DFT results

Formula & Space group & Theory & Result \\
\hline
Y$_5$MgZn$_6$ & Immm, #71 & r²SCAN & unscreened plasma energy of free electrons 3.23 eV; least unscreened plasma energy over polarisations 3.06 eV; lowest plasmon 12.89 eV; sunlight absorbed by an opaque piece 44 %; daylight through a 10 nm film 26 %; width of hyperbolic range 0.00 eV \\
C$_2$H$_6$KO$_6$P & P2$_1$/c, #14 & r2SCAN+rVV10 & electron mass (along b) 9.9 m_e; electron mass (at 11° from the normal to the bc plane) 20 m_e; electron mass (at 11° from c) 35 m_e \\